Crystal & Space group & Case & Functional & Frequency below which phonons contribute 50% of κ$_L$ in 100 nm grains [cm-1] & Frequency below which phonons contribute 90% of κ$_L$ in 100 nm grains [cm-1] \\
\hline
YNbRh$_2$Bi$_2$ & #31 & at 600 K & DFT (r2SCAN) & 53 & 95 \\
CaScGaS$_4$ & #74 & at 600 K & DFT (r2SCAN) & 71 & 170 \\
CmCl3 & P63/m & at 600 K & DFT (r2SCAN) & 41 & 173 \\
AgGaAl4S8 & P-42m & at 600 K & DFT (r2SCAN) & 104 & 319 \\
Ba1 Hf1 O9 Si3 & P6̄c2 & absolute temperature 300 K & DFT (r2SCAN) & 71 & 347 \\
CoCr(BO$_3$)$_2$ & #148 & at 600 K & r²SCAN+U & 172 & 332 \\
ThB4O8 & C2/c & at 600 K & DFT (r2SCAN) & 184 & 666 \\
ZnAl$_{10}$O$_{16}$ & #160 & at 600 K & DFT (r2SCAN) & 132 & 297 \\
PtAs$_2$ & #205 & at 300 K & DFT (r2SCAN) & 87 & 163 \\
BaCa$_4$Co$_2$N$_4$ & #130 & at 300 K & DFT (r2SCAN) & 70 & 176 \\
K3OI & Pm-3m & at 300 K & r²SCAN+rVV10 & 70 & 201 \\
Ag2InBSe4 & I-4 & at 300 K & DFT (r2SCAN) & 36 & 118 \\
SiP$_2$O$_7$ & #14 & at 300 K & DFT (r2SCAN) & 159 & 394 \\
In$_2$Ga$_3$As$_3$S$_3$ & #25 & at 300 K & r²SCAN+rVV10 & 60 & 141 \\
Mn$_2$CrSe$_6$ & #12 & at 300 K & r²SCAN+rVV10 & 65 & 112 \\
BaTi2F10 & C2/c & at 300 K & DFT (r2SCAN) & 49 & 453 \\